DFT results

Q: What does MACE-MPA-0 (machine-learned potential) give for Fe2Pd8Ag in C2/m?
A: The atomic volume is 15 A^3/atom.